DFT results

When CdZn2O3 (Cmc21) is calculated with hybrid DFT (HSE06), the calculated least direct gap is 1.87 eV and the calculated band gap with spin-orbit coupling is 1.85 eV. When Cu2InAlSe2S2 (P1) is calculated with hybrid DFT (HSE06), the calculated least direct gap is 1.77 eV, the calculated band gap with spin-orbit coupling is 1.76 eV, the density is 4.71 g/cm³ and the energy above competing phases is 40 meV/atom. We ran DFT (r2SCAN) on Ca2 Ge1 O4 (I4₁/acd) and found that its calculated least direct gap is 4.36 eV. We ran hybrid DFT (HSE06) on GdBr2Cl (C2/m) and found that its calculated least direct gap is 5.06 eV.